optB88-vdW+U run on VCrGe2O8 (Imm2) (remark: doubtful: it includes the strain energy of another functional's geometry) finished: energy of mixing from CrGeO4 and VGeO4 in the I41md structure = 18.17 meV/atom